First-principles data

* bare Ir(111), surface Ir atom (bonded to 9 Ir, and to C of the adsorbate; 0.1 Å above the adsorbate-free surface's top heavy atom) beside reacted ZnEt2 (split into C2H5Zn (on Ir) and C2H5 (on Ir)), coverage 0.98 per nm²: RPBE ΔSCF on r2SCAN+rVV10 geometries (remark: its lab check passed, but had no case like this; other products may be lower) Ir 4f7/2 BE (vs. E_F, one-point calibration to experiment) 60.49 eV, Ir 4f7/2 chemical shift referenced to the substrate's own Ir 4f7/2 line -0.32 eV